Simulation summary

[rev-vdW-DF2] adsorbed (CH3)2NNH2 on Ru(0001) bearing 2.9 preadsorbed trimethylenemethane (tmm) units per nm², 1.02 nm² cell, tmm: trimethylenemethane: shortest interfacial N–Ru bond, adsorbate N to surface Ru = 2.20 Å, longest C-N bond length in the adsorbate = 1.47 Å, d(N–N) in the adsorbate = 1.46 Å